Simulation summary

With RPBE on r²SCAN geometries, we obtain for a neutral Ta vacancy in Ta2N (P-31m) (rich limits set by the pure elements or spontaneous vacancies, ignoring other compounds) (remark: not checked against measurements) an E_f (Ta-rich) of 2.24 eV and an E_f (N-rich) of 1.06 eV.

Calculations on gaseous MoO2(NEt2)⁻ (singlet, anion of: (diethylamido)dioxomolybdenum) with ωB97X-D3(BJ) yield a zero-point energy of 3.944 eV.

Calculations on an isolated pair of neutral C and Sb atoms (lowest electronic state found, spin-unrestricted) with scalar-relativistic r²SCAN yield a N↑ − N↓ at 0.2 Å separation of 1, a N↑ − N↓ at 0.25 Å separation of 1, a N↑ − N↓ at 0.3 Å separation of 1, a N↑ − N↓ at 0.35 Å separation of 1, a N↑ − N↓ at 0.4 Å separation of 1 and a N↑ − N↓ at 0.45 Å separation of 1.

With HISS, we obtain for self-trapped holes (a peroxide at charge +2) in amorphous InGaZnO4 (cooled at 270 K/ps) (on atoms within a few Å of an O site at the top of the valence band, originally bonded to Ga at 1.86 Å, Zn at 1.93 Å, In at 2.09 Å) (remark: a learned potential made the glass; not checked against measurements, and a related check on crystals missed; a single hole may be bound too weakly; one site in one model) an effective electron–electron correlation energy U of -0.87 eV.

With r2SCAN, we obtain for interstitial H in VN (P-6m2) (most stable site, H next to 3 V and 6 N) a lowest of the three local vibrational mode energies of H (host atoms fixed) of 88 meV, a H vibrational energy ħω (middle of three modes, frozen host lattice) of 254 meV and a ħω_max of the three H modes (fixed host) of 254 meV.

Calculations on the reaction O-H* + ZrCl4 → O-ZrCl3* + HCl (first ligand exchange) on hydroxylated α-Al2O3(0001), with 15.3 bridging OH per nm² (1.37 nm² cell) with ωB97M-V//r²SCAN+rVV10 (remark: not checked against measurements; other bonds change too) yield a reaction energy from separated reactants to separated products of -1.86 eV, a reaction energy from separated reactants to adsorbed products, before desorption of -2.40 eV and a desorption energy of the gas-phase product of 0.54 eV.

With ωB97M-V/SMD//B3LYP-D4, we obtain for the rupture of the Si–N linkage of Si(OH)₃-NH₂, a molecular model of silicon nitride, by HF together with H₃PO₄ in aqueous medium (3 further explicit waters, etchant at 1 mol/L, its parts already together, associative path) (remark: this method missed its lab check) a G_rel of the reactant complex (RC) at 25 °C, with the infinitely separated reactants set to zero of -6.7 kJ mol⁻¹, a relative Gibbs energy of TS1 (Si-F bond forming and H transfer, 25 °C, separated reactants taken as zero) of 1.6 kJ mol⁻¹, a relative Gibbs energy of the intermediate adduct (25 °C, separated reactants taken as zero) of -47.9 kJ mol⁻¹, a G_rel(TS2) at 25 °C (Si–N bond rupture, isolated reactants = 0) of -23.3 kJ mol⁻¹ and a ΔG(separated reactants → product complex) at 25 °C of -79.8 kJ mol⁻¹.

Calculations on the Fᵢ defect in W (Im3̄m) with r²SCAN + defect scattering theory (remark: spin-orbit coupling would change it) yield a dilute-limit defect resistivity per at.% of 9.71 μΩ cm per at.%.